Calculated properties

## oxygen on -4.8%-strained Co_ML/Ir(111)
BEEF-vdW (Quantum ESPRESSO, free layers: 3, k points: 12, layers: 6) results
oxygen adsorption energy for the coverage step from 1/2 to 1 ML: -1.71 eV

## B for Ge in plane 2 (site 2, with 2 Ge and 2 Si as neighbours) at a contact of amorphous Ti0.62(Si,Ge)0.38 on Si0.5Ge0.5, sample 1
HSE06 (our DFT code, unrelaxed, k points: 2) results
segregation energy with respect to a bulk site: -0.2 eV
ΔΦBn: 0.345 eV

## Ir Σ11(332) GB with Cl substituted at both its most open and its most compressed site
r²SCAN (VASP, on a learned potential's structure, cutoff ev: 450, mesh ang: 32) results
segregation energy per defect: -2.73 eV

## P for Si in plane 4 (site 2, with 4 Si as neighbours) at a contact of amorphous Co0.50Si0.50 on Si, sample 1
r²SCAN results
volume change on adding the dopant: -1.22 Å³
energy remaining after the dopant is removed: 0.00041 eV
magnitude of the irreversible volume change left after dopant removal: 0.27 Å³

## Sb in a void of the film (site 2, with 3 Ti and 6 Si as neighbours) at a contact of amorphous Ti0.50Si0.50 on Si, wide sample 7
r²SCAN (VASP, relaxed) results
segregation energy with respect to a bulk site: -0.48 eV
ΔΦBn: 0.051 eV
volume change on adding the dopant: 22.9 Å³

## insertion reaction of SiHCl with the H3Si–NH2 σ bond
CCSD(T) at the basis limit results
dissociation energy of the complex back to reactants: 86.44 kJ/mol
E(TS) − E(separated reactants) for insertion: -20.66 kJ/mol
ΔE_rxn: -201.64 kJ/mol

## Ru (21-30) GB + S interstitial (site #1)
PET-MAD (a learned potential) results
segregation energy per defect: -1.71 eV
boundary energy γ: 0.61 J m⁻²
excess volume: 0.552 Å

## oxygen on the (111) face of rhodium after a 255-langmuir dose of O2 at 200 K
r²SCAN (VASP) results
E_ads of the last O atoms: -1.55 eV
average adsorption energy E_ads per oxygen adatom: -1.89 eV

## O/Os(1 ML)/Pt/Os(0001) system subjected to +2% strain
r²SCAN (VASP, free layers: 2, k points: 12, layers: 4) results
E_ads(O) at 1/4 ML: -3.14 eV
Δφ(θ = 1/4 ML): -0.15 eV

## grain boundary on the (11-23) plane in Ru
r²SCAN (our DFT code, on a learned potential's structure, cutoff ev: 500, lead ang: 30, mesh ang: 28, transmission mesh ang: 130) results
specific GB resistivity γ: 0.615 fΩ m²

## S-for-Si substitution in layer 2 of a-Ti0.50Si0.50/Si interface sample 11 (site 3, NN: 3 Ti + 3 Si)
r²SCAN results
volume change on adding the dopant: 3.36 Å³
energy remaining after the dopant is removed: 0.00075 eV
magnitude of the irreversible volume change left after dopant removal: 0.061 Å³

## Σ9(221) grain boundary in Ir with Si at interstitial site 1
LDA (VASP, on a learned potential's structure, mesh ang: 32) results
segregation energy per defect: -0.92 eV
boundary energy γ: 0.78 J m⁻²

## C hopping along Si⁰-Si³⁺-O at a Si(110)/SiO2 interface, model H (entry 38: Si-Si 2.33 Å, Si-O-Si 137°)
HSE results
energy of formation relative to the atom in the silicon crystal: 0.36 eV
site energy difference (final site minus initial site): 3.95 eV
energy barrier for the hop: 4.26 eV

## Ga-doped a-Ti0.33Si0.67/Si contact (sample 2, dopant on Si site 1 in plane 2, with 4 Si neighbors)
r²SCAN (our DFT code, unrelaxed) results
segregation energy with respect to a bulk site: -0.28 eV
ΔΦBn: 0.342 eV

## P for Si in plane 3 (site 1, with 2 Ge and 2 Si as neighbours) at a contact of amorphous Ti0.50(Si,Ge)0.50 on Si0.5Ge0.5, sample 3
r²SCAN (our DFT code, on VASP's structure) results
segregation energy with respect to a bulk site: -0.8 eV
ΔΦBn: -0.349 eV

## elimination of SiO from H3Si-OSiF
CCSD(T) at the basis limit results
activation energy: 1.844 eV
ΔE_rxn: 1.752 eV